DFT results

## orthorhombic BiZnI [Cmcm], +1.6% strain applied along the [001] axis
rVV10 results
E(ε) − E(0): 0.861 meV atom⁻¹
uniaxial stress σ (positive in tension): 0.466 GPa

## orthorhombic CuNiRuNb [Pmmm]
TM results
near-Fermi-level density of states (DOS, window half-width ≈ 0.2 eV): 0.312 states/eV per atom
mean Fermi velocity ⟨v_F⟩: 3.466 10⁵ m/s